Calculated properties

Compound; Space group; Method; Result
barium hexafluorohafnate (BaHfF6); Cmme; r2SCAN meta-GGA; "ΔE_ads(CO) with the XC functional of this run -0.239 eV; CO bond length after adsorption 1.123 angstrom"
Th2AsON; P3m1; HSE06 hybrid DFT; "calculated minimum direct band gap 1.69 eV; volumetric mass density 9.58 g/cm³; energy relative to the most stable decomposition products -14 meV per atom"